## α-aluminum(III) oxide [R-3c], Si–vacancy complex (Si_Al–v_Al), Q = 0, S = 1, ~C1
r2SCAN on HSE06 geometries results
total spin-up minus spin-down population of the Al atoms: -0.03 electrons
total spin-up minus spin-down population of the O atoms: 2.03 electrons
total spin-up minus spin-down population of the Si atoms: 0.00 electrons

## wurtzite aluminium nitride [P63mc], C dopant on an Al site (C_Al), net charge 0, electron spin 1/2, roughly Cs local symmetry
r2SCAN on HSE06 geometries results
total spin-up minus spin-down population of the Al atoms: 0.17 electrons
total spin-up minus spin-down population of the C atoms: 0.65 electrons
total spin-up minus spin-down population of the N atoms: 0.18 electrons